Calculated properties

According to r²SCAN, H interstitial defect in the vicinity of the orthorhombic HfO₂(100)/a-Al₂O₃ interface (1.5 Å into the orthorhombic HfO2 from interface 1, bonded to 1 Hf + 1 O at charge +1, bonded to 2 Hf at charge -1) (remark: one site in one model; shallow levels aren't counted) has a q_stable at EF = E_VBM of orthorhombic HfO₂ of 1 e and a thermodynamically stable charge state at EF = E_CBM of orthorhombic HfO₂ of -1 e.
According to r²SCAN, Cd on Nb's site in Nb (Im-3m) (remark: not checked against measurements) has a dissolution energy of Cd, referenced to bulk Cd of 0.29 eV.
At the harmonic transition-state theory on RPBE//rev-vdW-DF2 level, Al(CH₃)₃Cl(a) → Al(CH₃)₂Cl(a) + CH₃(a) on the ruthenium (0001) surface shows a log₁₀(k_−1/s⁻¹), reverse step, per site with θ = 1 for each reacting adsorbate, T = 300 °C of 12.1.
At the RPBE level, CoSi (P2₁3, No. 198) (B20 structure, shear strain on (001) in the [010] direction, with all other stresses relaxed) (remark: not checked against measurements) shows an engineering shear strain γ at the ideal shear strength of 16.7 %.